First-principles data

rhombohedral K3Na3ScCl8 (space group #166) was studied in r2SCAN+rVV10, where its cell volume per atom equals 26.8 Å³/atom.

Within r2SCAN meta-GGA, tetragonal NbB2 (space group #141) is found to have a cell volume per atom of 9.2 Å³/atom.

Within r2SCAN meta-GGA, rhombohedral Zr2AgC (space group #166) is found to have a cell volume per atom of 17.4 Å³/atom.

CrRhPt2 (space group I4/mmm) was studied in r2SCAN meta-GGA, where its cell volume per atom equals 14.4 Å³/atom.

triclinic RbHg2AuCl8 (space group #2) was studied in r2SCAN+rVV10, where its cell volume per atom equals 29.6 Å³/atom.

Cs2CoTeO6 (space group C2/m) was studied in r2SCAN+U, where its cell volume per atom equals 18.4 Å³/atom.

tetragonal Sc2Co6B (space group #139) was studied in r2SCAN meta-GGA, where its cell volume per atom equals 11.8 Å³/atom.

Within r2SCAN meta-GGA, tetragonal ordered Hf0.5Ti0.5IrCuGa (space group #115) is found to have a cell volume per atom of 14.6 Å³/atom.